Y4ScCu5 [P4/mmm], (101) surface, 13.3 Å film by r²SCAN+SOC => WF 3.41 eV
Y2ScCu3 [P4/mmm], neutral Y vacancy, 24-atom cell by OFR2 => density of electronic states g(E) within roughly 0.4 eV on either side of the Fermi level 0.788 states/eV per atom
Ir3Ta2Mg2 [R-3m], V_Ir⁰ (11-fold site), supercell of 28 atoms by DFT-LDA => density of electronic states g(E) within roughly 0.4 eV on either side of the Fermi level 0.479 states/eV per atom
LaNa2SbS4 [P2/m] by r²SCAN+D3(BJ)-ATM (remark: doubtful) => average electron effective mass 0.40 m_0
ZnVSrF6 [P312] by HISS => average electron effective mass 0.56 m_0
FeEuO3 (100) [Pnma], 5.3-Å-thick slab by DFT (PBEsol) (remark: not the ground state) => γ_surf 0.97 J m-2
ordered In0.25Ga0.75Te0.5Se0.5 [Cm], two-dimensional structure, layer number N = 1 by DFT-LDA => calculated E_g 0.81 eV
D019 GaFe3, Pd_Fe, 1 in every 18 substituted by HSE06 hybrid DFT => density of electronic states g(E) within roughly 0.4 eV on either side of the Fermi level 0.359 states/eV per atom, spin polarization near E_F -37.62 %, net magnetic moment of the simulation cell (spin only) 47.32 Bohr magnetons, highest spin moment of any atom 3.051 Bohr magnetons
Pt6Cr2B [Fm-3m] by PBEsol+DMFT => largest long-lived d-shell local moment in the paramagnetic state 4.017 Bohr magnetons, max. instantaneous d moment 4.159 Bohr magnetons
AlGa2Ca (001) [Pnma], 16.7-Å-thick slab by WC => density of electronic states g(E) within roughly 0.2 eV on either side of the Fermi level 0.287 states/eV per atom
CrYO4F [C2/m], Br_O (site 1 of 3), 1 in every 16 substituted by HSE06 hybrid DFT => calculated max. energy gap near E_F 2.767 eV, calculated energy gap between occupied and unoccupied states 2.767 eV, net magnetic moment of the simulation cell (spin only) 1 Bohr magnetons, highest spin moment of any atom 0.812 Bohr magnetons
TiWSi2C4 [P3m1] by r2SCAN meta-GGA => density of electronic states g(E) within roughly 0.4 eV on either side of the Fermi level 0.260 states/eV per atom
CsK2OsO4 [I-4m2], (100) surface, 9.6 Å film by DFT (PBEsol) => WF 3.11 eV
stishovite (SiO2), (100) facet, 8.4-Å-thick slab by DFT-LDA => γ_surf 1.64 J m-2 [lab value: SiO2 (phase not stated): mean surface energy 0.287 J/m² (surface free energy in vacuo)]
La5Sb3Br [P63/mcm], neutral H interstitial, 36-atom cell, from the pure elements by BEEF-vdW (remark: doubtful: it includes the strain energy of another functional's geometry) => formation enthalpy -0.05 eV
Ge2Si3 [Imma] by r2SCAN meta-GGA => lattice parameter a 3.910 Å, cell length b 3.912 Å, lattice constant c 27.57 Å